Simulation summary

compound  case  theory  remark  work function φ [eV]
TiSSe  two-dimensional crystal, +1% biaxial strain in its plane  DFT (LDA)  -  5.65
Hf2V2S3Se5  sheet, on the lattice of Hf2Sn2S3Se5  DFT-PBEsol  -  5.71
Ga3Sb2N  two-dimensional crystal  DFT (LDA)  doubtful  4.63
SnTiS2Se2  two-dimensional crystal  DFT-PBE  doubtful  5.94
ordered W0.5Mo0.5O3  two-dimensional crystal, +2% biaxial strain in its plane  DFT (LDA)  doubtful  8.90
Ti2Sn2MoSe10  two-dimensional crystal  DFT-HSE06  doubtful: this k-mesh is coarse for a metal  5.67
CuSn3O4  sheet, +3% uniaxial strain in its plane, at right angles to a shortest lattice vector  PBEsol+D3  doubtful  4.65
HfWS2Se2  two-dimensional crystal  DFT-PBEsol  doubtful  5.60
ReMoTe4  two-dimensional crystal  optB88-vdW  -  4.50
NbMoS3Se  sheet, -1.5% uniaxial strain along a shortest lattice vector  rev-vdW-DF2  doubtful  6.16
Ta2PdS6  two-dimensional crystal  DFT (LDA)  -  5.77
MoReSe4  sheet, +1.5% uniaxial strain along a shortest lattice vector  rev-vdW-DF2  -  4.45
NbMoTe4  sheet, +0.5% biaxial strain in its plane  DFT-PBE  -  4.82
TiPSe3  sheet, on the lattice of TiPS3  DFT-PBEsol  -  3.93
BiInSe3  two-dimensional crystal  DFT-PBEsol  -  5.84
MoReS4  two-dimensional crystal, +2% biaxial strain in its plane  DFT (LDA)  -  4.68
ZrVS4  sheet  DFT-PBE  -  5.87
WTaTe4  two-dimensional crystal  DFT (LDA)  -  4.98
TaWS4  two-dimensional crystal, +0.75% uniaxial strain in its plane, at right angles to a shortest lattice vector  DFT-PBEsol  -  5.88
HfSnSe2S2  two-dimensional crystal  DFT-PBEsol  doubtful  6.05
VSnSe4  two-dimensional crystal  DFT-r2SCAN  -  5.75
TaS2  two-dimensional crystal, -0.8% biaxial strain in its plane  DFT-PBEsol  -  5.94
InSb  two-dimensional crystal  PBE+D3(BJ)  -  4.65
Sn2Pt2S4Te3Se  two-dimensional crystal, +1.5% uniaxial strain along a shortest lattice vector  HSEsol  doubtful: the step to a band edge, which was taken from another method's bands, may not hold here  5.00